rhombohedral InGaS$_{3}$ [R32] was studied in MACE-MPA-0 (machine-learned potential), where its enthalpy of formation equals -0.48 eV atom⁻¹.

cubic Cd$_{4}$TeSe$_{3}$ [P-43m] was studied in PET-OMAD-S (machine-learned potential), where its enthalpy of formation equals -0.51 eV atom⁻¹.

rhombohedral Sn$_{4}$Te$_{3}$Se [R3m] was studied in PBEsol, where its enthalpy of formation equals -0.31 eV atom⁻¹.

monoclinic Al$_{3}$BN$_{4}$ [Pm] was studied in PBEsol, where its enthalpy of formation equals -1.26 eV atom⁻¹.

Within MACE-MPA-0 (machine-learned potential), monoclinic HgPb$_{2}$Sn [Cm] (remark: doubtful) is found to have an enthalpy of formation of 0.03 eV atom⁻¹.

Hf3V2Se10 [P-3m1] was studied in LDA (remark: doubtful: it includes the strain energy of another functional's geometry), where its enthalpy of formation equals -1.02 eV atom⁻¹.

tetragonal YSbGa$_{4}$Al$_{2}$N$_{8}$ [I-4m2] was studied in PET-OMat-S (machine-learned potential), where its enthalpy of formation equals -0.54 eV atom⁻¹.

trigonal In$_{2}$GaAlSb$_{4}$ [P3m1] was studied in SevenNet-0 (machine-learned potential), where its enthalpy of formation equals -0.13 eV atom⁻¹.